* gas-phase ion-pair formation e⁻ + Si(nPr)F2 → Si(nPr)F⁺ + F⁻ + e⁻: PBE0-D3(BJ)//ωB97X-D3(BJ) (remark: not checked against measurements) 0 K thermochemical threshold energy 10.07 eV
* amorphous In-Ga-Zn-O (In:Ga:Zn = 1:3:6), O atom (bonded to 2 Ga and 2 Zn; 2.53 Å from the defect) at interstitial H (charge +1; as a hydroxyl; nearest metals Zn at 2.4 Å, Ga at 2.4 Å, Ga at 2.5 Å, Ga at 2.5 Å and Zn at 2.6 Å): DFT-r2SCAN (remark: not checked against measurements; a learned potential made the glass; includes a lasting rearrangement of the glass; without the cell's charged background, about 0.2 eV higher per unit of positive charge; with the core hole its sign may differ) initial-state contribution to the O 1s binding energy shift from the average over O atoms in the defect-free film 0.17 eV, initial-state contribution to the O 1s binding energy shift, referenced to the same atom with no defect present -0.23 eV
* the gas-phase ion-pair formation e⁻ + RuOCl4 → RuOCl3⁺ + Cl⁻ + e⁻: CCSD(T)//ωB97X-D3(BJ) (remark: not checked against measurements; some of this molecule's thresholds have a large triples correction) 0 K thermochemical threshold energy 7.88 eV
* isolated neutral Ge–Mo atom pair, lowest electronic state found, relative to the separate atoms: scalar-relativistic PBE0 (remark: not checked against measurements) V(r = 2.2 Å) -1.452 eV
* 4H-SiC [P63mc], Re on Si's site, on the quasi-cubic site of Si, net spin 2 μB at charge +1 and 1 μB at charge 0: DD-r²SCAN + one-dimensional multiphonon theory with HSE06 coupling (remark: other routes probably dominate; depends on where the coupling is taken; such values missed their lab check badly, and real capture can be far faster) electron capture cross section by direct multiphonon emission at room temperature for the defect in charge state +1 4.2e-20 cm²
* the reaction Al(CH3)3* + RhCl3* → Al(CH3)3Cl* + RhCl2* on Rh(111): rev-vdW-DF2 (remark: this method missed its lab check; close to its periodic image, so may depend on the cell's size; only an estimate, as no saddle converged; further bonds break past the saddle; the top lies below the separated reactants or products) E_TS − E_IS, with the reactants adsorbed separately as the initial state 0.58 eV
* a-SiO₂ slab with 4.1 surface OH per nm², reaction O-H* + SiH3Cl → O-SiH3* + HCl, 1.45 nm² cell: ωB97M-V//r²SCAN+rVV10 (remark: not checked against measurements; one patch of a glass that a learned potential made; the reference surface relaxed to a lower form; the slab has a lower form) reaction energy to the adsorbed products, relative to the separated reactants -0.49 eV, net reaction energy with reactants and products at infinite separation -0.13 eV, by-product desorption energy 0.35 eV
* non-crystalline Ga-Zn oxide of metal composition Ga:Zn = 1:1, Ga atom (bonded to 4 O at 1.83 to 1.86 Å), defect-free, quenched sample 2: r²SCAN with semicore states (remark: such values missed their lab check; a learned potential made the glass; the sign means little, as η is near 1) C_Q (e²qQ/h) of ⁷¹Ga 13.4 MHz
* clean Cu(111) surface, reaction [C4H9S]* + HfCpCl3 → Cl* + [C4H9S]Hf(C5H5)Cl2 (HfCpCl3 = trichloro(cyclopentadienyl)hafnium) at a full inhibitor layer of butanethiol (bound by BuSH → C4H9S* + ½ H2; 6.1 per nm²), 1.48 nm² cell, gas at 10 Pa: transition-state theory on rev-vdW-DF2//r²SCAN+rVV10 (remark: not checked against measurements; a surface atom is drawn up, over an unknown barrier; an inhibitor lifts off the surface, over an unknown barrier; from a constrained structure, not a true saddle; the final products' energy is unknown; with estimated vibrations) log10 of the net rate per site in s⁻¹ at 150 °C, for this reaction in the absence of competing ones -34.6, log10 of the net rate per site in s⁻¹ at 250 °C, for this reaction in the absence of competing ones -28.3, log10 of the net rate per site in s⁻¹ at 350 °C, for this reaction in the absence of competing ones -23.9
* hexagonal YMgGa [P-62m], r2SCAN structure: r²SCAN + SOC + Boltzmann transport with a constant mean free path (remark: the same calculation in r2SCAN missed its lab check; the mean Hall coefficient's sign depends on the scattering that is assumed; so anisotropic that a polycrystal's value can lie far from the mean) initial slope dρ_H/dB of the ordinary Hall resistivity for B ∥ a at 295 K (negative if electron-like) -76.0 ×10⁻¹⁰ m³/C, ordinary Hall coefficient R_0 in the low-field limit (T = 295 K, H ∥ c, negative for electrons) 93.0 ×10⁻¹⁰ m³/C, directionally averaged low-field Hall coefficient R_0 at T = 295 K -19.6 ×10⁻¹⁰ m³/C
* amorphous InGaZnO4, O atom (bonded to 1 Ga and 3 Zn at 1.84 to 2.05 Å), defect-free, quenched sample 8: DFT-r2SCAN (remark: such values missed their lab check; a learned potential made the glass) ¹⁷O quadrupolar coupling constant C_Q -2.44 MHz, quadrupole asymmetry parameter η 0.59
* amorphous In-Ga-Zn oxide (In:Ga:Zn = 1:4:1), Ga atom (with a share of the trapped electrons; neighbours O at 1.94, 2.01, 2.06 and 2.10 Å; nearest metal Ga at 2.44 Å; 1.48 Å from the defect) at an O vacancy holding one H (charge -1; as H on metal; the missing O was bonded to 3 Ga; nearest metals Ga at 1.5 Å, Ga at 1.6 Å, Ga at 2.1 Å, Ga at 2.7 Å and Ga at 3.4 Å): LAK on r²SCAN geometries (remark: such values missed their lab check; a learned potential made the glass; metals trap two of the electrons, and in HSE06 such forms are almost never as stable as charge +1) C_Q (e²qQ/h) of ⁷¹Ga -17.0 MHz, quadrupole asymmetry parameter η 0.06
* gaseous InH(OH), name: hydrido(hydroxo)indium: binary-encounter-Bethe (BEB) theory on Hartree-Fock orbitals with an ωB97M-V threshold (remark: not checked against measurements) total cross section for ionization by electron impact at 10 eV 0.272 Å², total cross section for ionization by electron impact at 12 eV 0.562 Å², total cross section for ionization by electron impact at 15 eV 1.29 Å², total cross section for ionization by electron impact at 20 eV 2.57 Å², total cross section for ionization by electron impact at 30 eV 4.23 Å², total cross section for ionization by electron impact at 50 eV 5.83 Å²
* m-Hf₀.₅Zr₀.₅O₂ (P21/c), clamped to the polar phase's (001) plane at +2% biaxial strain, in its own lowest orientation, one quasi-random Hf16Zr16O64 cell: r²SCAN+rVV10 mean Born effective charge on Hf atoms 5.18 e, mean Born effective charge on Zr atoms 5.26 e, mean Born effective charge on O atoms -2.61 e
* bare Co(0001), reaction HfCp(NMe2)3 → C11H22HfN3* + H* (by C-H scission; HfCp(NMe2)3 = (cyclopentadienyl)tris(dimethylamido)hafnium), 0.84 nm² cell: optB88-vdW//r²SCAN+rVV10 (remark: r2SCAN+rVV10 missed its lab check on barriers; crowded by its periodic images) activation energy from the adsorbed state 0.70 eV, E_TS relative to the separated reactants -0.94 eV
* gas-phase dissociation TeMe(SMe)⁺ → TeMe⁺ + SMe: ωB97M-V//ωB97X-D3(BJ) (remark: not checked against measurements) energy change on dissociation at 0 K 2.79 eV